RbLiO (P4/nmm); GGA-PBEsol; formation energy per atom: -1.43 eV atom⁻¹
NbMoSi4 (Cmmm); DFT-LDA; formation energy per atom: -0.55 eV atom⁻¹